hexagonal C40 TiSi2, (10-10)-plane biaxial strain: +1%; GGA-PBEsol; average DOS within approximately ±0.2 eV of the Fermi level: 0.405 states/eV per atom; strain energy: 3.202 meV atom⁻¹; average in-plane stress (σ_xx + σ_yy)/2 (tensile > 0): 3.910 GPa
Ti-Nb-Co compound Ti2NbCo3 (Amm2, #38); optPBE-vdW; average DOS within approximately ±0.2 eV of the Fermi level: 1.342 states/eV per atom; spin polarization near the Fermi level: -27.15 %; maximum site-projected spin moment: 1.059 μ_B
T′-La2CuO4 (I4/mmm); optB88-vdW+U; average DOS within approximately ±0.2 eV of the Fermi level: 0.227 states/eV per atom
Mg-Pd-Co compound Mg5Pd4Co (P4/mmm, #123); r2SCAN meta-GGA; average DOS within approximately ±0.2 eV of the Fermi level: 0.358 states/eV per atom
Cr-Ir compound Cr2Ir (Fd-3m, #227), (001)-plane biaxial strain: +0.5%; TM; average DOS within approximately ±0.2 eV of the Fermi level: 0.740 states/eV per atom; strain energy: 0.965 meV atom⁻¹; average in-plane stress (σ_xx + σ_yy)/2 (tensile > 0): 2.559 GPa
W-Pt-Rh compound W6PtRh (P4/mmm, #123), ε = +2% along [001], all other strain components zero; r2SCAN meta-GGA; average DOS within approximately ±0.2 eV of the Fermi level: 0.859 states/eV per atom; strain energy: 7.100 meV atom⁻¹; stress along the uniaxial loading direction (positive for tension): 7.421 GPa
La4Ge2SSe (Cmmm), at 2 GPa; HSE06 hybrid DFT; average DOS within approximately ±0.2 eV of the Fermi level: 0.172 states/eV per atom
Fe-Co-In compound Fe4CoIn2 (R-3m, #166); DFT-LDA; average DOS within approximately ±0.2 eV of the Fermi level: 0.684 states/eV per atom; spin polarization near the Fermi level: -17.85 %; maximum site-projected spin moment: 2.424 μ_B
La3Pt2N3P2 (I4/mmm, #139), constrained to the La3Ni2N3P2 lattice; r2SCAN meta-GGA; average DOS within approximately ±0.2 eV of the Fermi level: 0.309 states/eV per atom
MgCdCo2Ni2In2 (P-4m2, #115); r2SCAN meta-GGA; average DOS within approximately ±0.2 eV of the Fermi level: 0.502 states/eV per atom; spin polarization near the Fermi level: -24.11 %; maximum site-projected spin moment: 1.556 μ_B
CsMoSeO6 (P312, #149); GGA-PBEsol; average DOS within approximately ±0.2 eV of the Fermi level: 0.189 states/eV per atom
La-Zn-Sn compound LaZnSn2 (P21/m, #11), constrained to the LaZnGe2 lattice; r2SCAN meta-GGA; average DOS within approximately ±0.2 eV of the Fermi level: 0.365 states/eV per atom